Computed values

Task: estimate the r²SCAN+rVV10 result for tetragonal Cs₂PaI₂Cl₄ (#139).
Answer: net magnetic moment μ 0.11 μ_B/atom

Task: estimate the r²SCAN+rVV10 result for orthorhombic Na₂CuMgBr₅ (#36).
Answer: m_e* 0.30 m_0

Q: What does r2SCAN give for trigonal Ra₃Sc₂AmO₉ (#164)?
A: The net magnetic moment μ is 0.20 μ_B/atom.

Task: estimate the r²SCAN+rVV10 result for monoclinic Rb₂UAs₂S₆ (#12).
Answer: splitting of the top two valence bands 0.30 eV

Q: What does r2SCAN give for rhombohedral SrHf(BO₃)₂ (#148)?
A: The splitting of the top two valence bands is 0.28 eV.

Task: estimate the r2SCAN result for monoclinic Rb₂Rh₂US₆ (#12).
Answer: m_e* 1.40 m_0

Task: estimate the r2SCAN result for monoclinic CsRb₂PdF₆ (#14).
Answer: cesium 5p occupation number per atom 5.9, occupied Cs 5p band center relative to the valence band maximum -7.18 eV, rubidium 4p occupation number per atom 6.0, occupied Rb 4p band center relative to the valence band maximum -9.57 eV, palladium 4d occupation number per atom 7.9 and occupied Pd 4d band center relative to the valence band maximum -3.06 eV

Task: estimate the r2SCAN result for tetragonal MgRh₂Ga (#123).
Answer: Drude plasma energy ħΩ_p 5.95 eV, rms band velocity at the Fermi level 7.97 ×10⁵ m/s, ρ_0λ product 11.5 ×10⁻¹⁶ Ω m², smallest principal plasma frequency 5.92 eV, ħω_p (max) 6.01 eV and ρλ along the most favorable axis 11.4 ×10⁻¹⁶ Ω m²

Task: estimate the r²SCAN+rVV10 result for triclinic C₉H₁₀BF₄NO₂ (#2).
Answer: m_e* 7.60 m_0

Task: estimate the r2SCAN result for Y4PdSe2S (P2/m).
Answer: average volume of yttrium atoms by Bader partitioning 15.9 Å³, average volume of palladium atoms by Bader partitioning 32.9 Å³, average volume of selenium atoms by Bader partitioning 31.9 Å³ and average volume of sulfur atoms by Bader partitioning 28.1 Å³

Q: What does r²SCAN+rVV10 give for orthorhombic Ba₂InN (#63)?
A: The average volume of barium atoms by Bader partitioning is 28.6 Å³, the average volume of indium atoms by Bader partitioning is 41.7 Å³ and the average volume of nitrogen atoms by Bader partitioning is 19.1 Å³.

Q: What does r²SCAN+rVV10 give for monoclinic Cs₂SnPo₃ (#12)?
A: The polonium 6p occupation number per atom is 4.6 and the occupied Po 6p band center relative to the valence band maximum is -1.38 eV.

Q: What does r2SCAN give for La6YIn (P4/mmm)?
A: The log-log slope of magnetic moment versus volume is 2.92 and the bulk modulus (K) is 29.7 GPa.

Task: estimate the r²SCAN+rVV10 shifted to the HSE06 gap result for monoclinic Cs₂CeAg₂S₄ (#12).
Answer: refractive index approximately perpendicular to (001) at a wavelength of 589 nm 2.42, b-axis refractive index at 589 nm 2.84 and principal refractive index at 589 nm (6° from a) 3.35

Task: estimate the r²SCAN+rVV10 result for Cs3YBi2S6 (C2/m).
Answer: conduction-band effective mass at 3° from the a axis 0.40 m_0, electron m* (∥ b) 0.45 m_0 and electron effective mass at 3° from the normal to the ab plane 3.4 m_0

Q: What does r2SCAN give for tetragonal Ta₆MnRu (#139)?
A: The ε_2 at 0.5 eV excluding the intraband (Drude) term is 41, the ε_2 at 0.75 eV excluding the intraband (Drude) term is 43, the ε_2 at 1 eV excluding the intraband (Drude) term is 31, the ε_2 at 1.25 eV excluding the intraband (Drude) term is 32, the ε_2 at 1.5 eV excluding the intraband (Drude) term is 31 and the ε_2 at 2 eV excluding the intraband (Drude) term is 23.

Task: estimate the r2SCAN result for orthorhombic Pd₈AlSb₂ (#71).
Answer: average volume of palladium atoms by Bader partitioning 17.3 Å³, average volume of aluminum atoms by Bader partitioning 7.1 Å³ and average volume of antimony atoms by Bader partitioning 17.1 Å³

Task: estimate the r²SCAN+rVV10 result for rhombohedral C₁₆H₃₉NaO₆Si₃ (#146).
Answer: H–C nearest-neighbor distance 1.09 Å, C–O nearest-neighbor distance 1.41 Å, Si–O nearest-neighbor distance 1.71 Å, Si–C nearest-neighbor distance 1.79 Å and Na–O nearest-neighbor distance 2.37 Å

Q: What does r2SCAN give for orthorhombic Sr₂IrPdIn₄ (#38)?
A: The orbital-resolved DOS at E_F for Sr 4d (eV⁻¹ per Sr atom) is 0.32, the orbital-resolved DOS at E_F for Ir 5d (eV⁻¹ per Ir atom) is 0.56, the orbital-resolved DOS at E_F for Pd 4d (eV⁻¹ per Pd atom) is 0.12, the orbital-resolved DOS at E_F for In 5s (eV⁻¹ per In atom) is 0.055 and the orbital-resolved DOS at E_F for In 5p (eV⁻¹ per In atom) is 0.40.

Q: What does r2SCAN give for tetragonal ScRu₂Sn (#123)?
A: The DOS(E_F) is 0.43 per eV per atom.

Task: estimate the r2SCAN result for triclinic SrMoON₂ (#1).
Answer: average volume of strontium atoms by Bader partitioning 15.8 Å³, average volume of molybdenum atoms by Bader partitioning 9.7 Å³, average volume of oxygen atoms by Bader partitioning 12.8 Å³ and average volume of nitrogen atoms by Bader partitioning 13.5 Å³

Q: What does r2SCAN give for hexagonal ReTc (#187)?
A: The real part ε_1 of the complex permittivity for 633 nm light is 2.0 and the imaginary permittivity ε″ at 633 nm is 29.

Q: What does r²SCAN+U+rVV10 give for triclinic Cr(NH₃)₄(OH)Cl₂·2H₂O (#2)?
A: The nitrogen 2p occupation number per atom is 4.3, the occupied N 2p band center relative to the valence band maximum is -5.37 eV, the hydrogen 1s occupation number per atom is 0.4, the occupied H 1s band center relative to the valence band maximum is -6.69 eV, the chromium 3d occupation number per atom is 4.1 and the occupied Cr 3d band center relative to the valence band maximum is -1.63 eV.

Task: estimate the r²SCAN+rVV10 shifted to the HSE06 gap result for triclinic C₂₂H₃₈N₂O₆S₂ (#2).
Answer: long-wavelength refractive index 1.68, high-frequency dielectric constant 2.82, optical constant n at 589 nm 1.71, birefringence Δn at long wavelengths 0.196, birefringence at 589 nm 0.233 and Abbe number (ν_d) 24

Q: What does r2SCAN give for Hf3Cu2Zn3 (P-62m)?
A: The ε_2 at 0.5 eV excluding the intraband (Drude) term is 56, the ε_2 at 0.75 eV excluding the intraband (Drude) term is 32, the ε_2 at 1 eV excluding the intraband (Drude) term is 20, the ε_2 at 1.25 eV excluding the intraband (Drude) term is 25, the ε_2 at 1.5 eV excluding the intraband (Drude) term is 28 and the ε_2 at 2 eV excluding the intraband (Drude) term is 23.

Task: estimate the r²SCAN+U result for Fe2ZrO5 (Cmcm).
Answer: ratio of bulk modulus to shear modulus 2.60, longitudinal speed of sound 7.35 km s⁻¹, transverse sound velocity 3.70 km s⁻¹, average sound velocity 4.15 km s⁻¹, Debye temperature θ_D 534 K and glass limit of κ_lat 1.5 W/m-K

Q: What does r2SCAN give for orthorhombic La₃Mg₂Au₂Si₄ (#71)?
A: The silicon 3p occupation number per atom is 3.4 and the occupied Si 3p band centre relative to E_F is -2.69 eV.

Q: What does r²SCAN+rVV10 give for orthorhombic Ba₂GaTeS₅ (#36)?
A: The DOS(E_F) is 0.057 per eV per atom.

Task: estimate the r2SCAN result for orthorhombic Sc₂GaTe (#63).
Answer: reflectance at 450 nm 32 %, reflectance at 550 nm 36 %, reflectance at 633 nm 40 % and reflectance at 650 nm 41 %

Task: estimate the HSE06 result for Rb3Ba2NpO6 (C2/m).
Answer: theoretical smallest valence-to-conduction band separation at the same k-point 3.02 eV

Task: estimate the r2SCAN result for Ca4MgRh (C2/c) (remark: elastically unstable).
Answer: elastic stiffness constant C44 7.6 GPa, elastic stiffness constant C55 12.8 GPa, elastic stiffness constant C66 -2.5 GPa, elastic stiffness constant C15 3.6 GPa, elastic stiffness constant C25 4.9 GPa and elastic stiffness constant C35 -6.9 GPa

Q: What does r²SCAN+rVV10 give for CsSrRuCl6 (P312)?
A: The ΔE_f is -1.80 eV atom⁻¹.